compound & space group & case & theory & metastable (2-/3-) charge transition level above the VBM [eV] & metastable (2-/3-) charge transition level below the CBM [eV] \\
\hline
monoclinic HfO$_{2}$ & #14 & $\mathrm{Mg_{Hf}}$-$\mathrm{Mg_{Hf}}$ complex & HSE06 & 2.15 & 3.53 \\